HSE06 gives hexagonal Ta2CaLiO4F [P-6c2] a calculated direct gap Eg^dir of 2.64 eV.
rev-vdW-DF2 predicts that rhombohedral MgLi2B4 [R-3m] has a magnetic moment of 0.00 μB per atom.
r2SCAN+rVV10 gives monoclinic SbAsSe3 [P21/c] a crystallographic density Dx of 5.23 g/cc, a signed distance to the hull of all other phases (positive above) of 19 meV atom⁻¹ and a cohesion energy of 2.99 eV atom⁻¹.
r²SCAN predicts that the (210) surface plane of orthorhombic zinc tin nitride [Pna21] (remark: may be polar) has a surface energy per unit area of 1.69 J/m².
HSE06 predicts that rhombohedral AlSiSe [R-3m] has a calculated band gap of 1.86 eV.
r²SCAN gives the (10-11) surface of LiPd2Be15 [P3m1] a surface energy per unit area of 2.22 J/m².
r2SCAN+rVV10 gives SrPtBi [P-6m2] a modulus of rigidity (G) of 22 GPa and a tensile modulus of 59 GPa.
r2SCAN+rVV10 gives orthorhombic ZnNa2I4 [Pnma] a modulus of rigidity (G) of 6 GPa and a tensile modulus of 17 GPa.